DFT results

Within DFT (LDA), KTiF2BrCl (I4/mmm) (remark: doubtful: it includes the strain energy of another functional's geometry) is found to have a mixing enthalpy with respect to P4/mmm KTiF2Cl2 and P4/mmm KTiF2Br2 of 5.185 meV/atom.